| formula | system | functional | remark | result |
|---|---|---|---|---|
| acidic Si–Ge hydrolysis (cluster: SiH₂(GeH₃)-GeH₃, model for: SiGe, etchant: aq. H₃O⁺) | 3 extra explicit H2O, [etchant] = 1 M, direct route, no adduct | ωB97M-V/SMD//B3LYP-D4 | this method missed its lab check; the change with temperature is unreliable; probably too high, as the hydronium must stay beside the bond; ωB97M-V's barriers for Ge and SiGe are far above those from measured etch rates | Gibbs free energy barrier at 80 °C (largest rise from the reactants or any preceding minimum) 176.6 kJ/mol; log10(k_Eyring/s⁻¹) per bond at 80 °C with 1 mol/L etchant -13.3; Gibbs free energy barrier at 160 °C (largest rise from the reactants or any preceding minimum) 192.7 kJ/mol; log10(k_Eyring/s⁻¹) per bond at 160 °C with 1 mol/L etchant -10.3 |
| oxidation of GeH(GeH₃)(SiH₃)-GeH₃ (a cluster analogue of SiGe) at its Ge-Ge linkage by H₂O₂ in aqueous media | 3 additional explicit water molecules, 1 M etchant, single-step oxidation | ωB97M-V/SMD//B3LYP-D4 | this method missed its lab check; the change with temperature is unreliable; B3LYP-D4 and ωB97M-V disagree, so the saddle may be misplaced; probably too high, as this functional overestimates saddles with a long O-O bond; ωB97M-V's barriers for Ge and SiGe are far above those from measured etch rates | Gibbs free energy barrier at 80 °C (largest rise from the reactants or any preceding minimum) 193.3 kJ/mol; log10(k_Eyring/s⁻¹) per bond at 80 °C with 1 mol/L etchant -15.7 |
| aqueous cleavage of the Si-Si bond of SiH(OSiH3)(SiH3)-SiH3 (a cluster model of silicon's native oxide) by HF | 3 additional explicit water molecules, 1 M etchant, associative mechanism | ωB97M-V/SMD//B3LYP-D4 | this method missed its lab check; the change with temperature is unreliable | Gibbs free energy barrier at 80 °C (largest rise from the reactants or any preceding minimum) 96.4 kJ/mol; log10(k_Eyring/s⁻¹) per bond at 80 °C with 1 mol/L etchant -1.4 |
| the aqueous oxidation of the Ge-H bond of GeH(GeH3)2-H (a cluster model of germanium) by peracetic acid | 3 further explicit waters, etchant at 1 mol/L, one-step oxidation | ωB97M-V/SMD//B3LYP-D4 | this method missed its lab check; the change with temperature is unreliable; B3LYP-D4 and ωB97M-V disagree, so the saddle may be misplaced; probably too high, as this functional overestimates saddles with a long O-O bond; ωB97M-V's barriers for Ge and SiGe are far above those from measured etch rates | Gibbs free energy barrier at 80 °C (largest rise from the reactants or any preceding minimum) 134.1 kJ/mol; log10(k_Eyring/s⁻¹) per bond at 80 °C with 1 mol/L etchant -7.0 |
| the aqueous cleavage of the Ga-O bond of GaF2(H2O)-OGa(OH)2(H2O) (a cluster model of Ga2O3) by OH⁻ | 3 further explicit waters, etchant at 1 mol/L, hydrolysis | ωB97M-V/SMD//B3LYP-D4 | this method missed its lab check; the change with temperature is unreliable; the metal has fewer neighbors than in many solids, so may react far more easily than its film; the metal may hold too few waters; ωB97M-V's barriers on metals are below measured ones; forms with a further bridge, which can be much lower, were left out | Gibbs free energy barrier at 80 °C (largest rise from the reactants or any preceding minimum) 31.3 kJ/mol; log10(k_Eyring/s⁻¹) per bond at 80 °C with 1 mol/L etchant 8.2 |
| Si(SiH₃)(OH)₂-SiH₃ + H2O (F⁻-assisted aqueous Si–Si cleavage, Si cluster model) | 3 additional explicit water molecules, 1 M etchant, associative mechanism | ωB97M-V/SMD//B3LYP-D4 | this method missed its lab check; the change with temperature is unreliable | Gibbs free energy barrier at 80 °C (largest rise from the reactants or any preceding minimum) 81.9 kJ/mol; log10(k_Eyring/s⁻¹) per bond at 80 °C with 1 mol/L etchant 0.8 |
| HF-induced Ge-Ge bond breaking in GeH(GeH₃)F-GeH₃ (a germanium cluster model) in water | 3 additional explicit water molecules, 1 M etchant, associative mechanism | ωB97M-V/SMD//B3LYP-D4 | this method missed its lab check; the change with temperature is unreliable; ωB97M-V's barriers for Ge and SiGe are far above those from measured etch rates | Gibbs free energy barrier at 80 °C (largest rise from the reactants or any preceding minimum) 153.7 kJ/mol; log10(k_Eyring/s⁻¹) per bond at 80 °C with 1 mol/L etchant -9.9 |
| the aqueous cleavage of the Si-Br bond of Si(SiH3)3-Br (a cluster model of silicon after a halogen's etch) by water (helped by HF) | 3 further explicit waters, etchant at 1 mol/L, associative path | ωB97M-V/SMD//B3LYP-D4 | this method missed its lab check; the change with temperature is unreliable; rough, as its top isn't a saddle | Gibbs energy of activation at 80 °C taken as the largest increase from the reactants or any preceding minimum on or off the reaction path 48.8 kJ/mol; log10(k_Eyring/s⁻¹) per bond at 80 °C with 1 mol/L etchant 5.6 |